DFT results

crystal & space group & theory & calculated energy band gap [eV] & expt. \\
\hline
MgAl₂Te₄ & Amm2 & HSE06 & 1.34 & - \\
Au₃Hg & P6₃/mmc & r2SCAN & 0.00 & - \\
Ge9O3N10 & P63/m & r2SCAN & 2.76 & - \\
K₂SrCr₂O₈ & R3̄m & HSE06 & 4.27 & - \\
SrCdHf2N4 & R-3m & r²SCAN+rVV10 & 1.15 & - \\
BF₃ & P6₃/m & HSE06+D3 & 10.45 & - \\
NaLaPt₂O₆ & R3 & r2SCAN & 1.86 & - \\
ScMg₃Al₅C₆ & Cm & r²SCANh & 1.99 & - \\
Cs₂PbGe & C2 & G0W0 with spin-orbit coupling & 1.65 & - \\
La2O2(O2) & C2/m & DD-r²SCANH with spin-orbit coupling & 6.23 & - \\
BiAsO₃ & P2₁3 & G0W0 with spin-orbit coupling & 4.45 & - \\
Ta4WGa3C & P6322 & r2SCAN & 0.00 & - \\
ordered Ga₀.₇₅Al₀.₂₅N & Pm & HSE06 & 3.73 & Ga0.75Al0.25N (alloy, amorphous): optical gap 4.1 eV (film, from transmission cutoff near 300 nm, UV-visible transmission) \\
Ni₃As & I4/mmm & PBEsol & 0.00 & - \\
Ca₂SnGeTe₄ & Cmmm & G0W0 with spin-orbit coupling & 0.63 & - \\
La₃SiO & Pnma & r2SCAN & 0.00 & - \\
InSbS & C2/m & r²SCAN+rVV10 & 1.13 & - \\
ThRu₂P₂ & Pnma & HSE06 & 0.56 & - \\
Li2CaYPd2PbBi & P-4m2 & HSE06 & 0.09 & - \\
Zn5Si3P6Te2 & I-43m & r²SCANh & 1.65 & - \\
Sr₂AgInAsPH₂ & Pmna & HSE06 & 1.76 & - \\
Tl4In8SnSi2Te19 & C2 & HSE06 & 1.27 & - \\
NaFeS₂ & Pna2₁ & HSE06 & 2.55 & - \\
Li₆ScGaN₄ & I2₁3 & HSE06 & 3.68 & - \\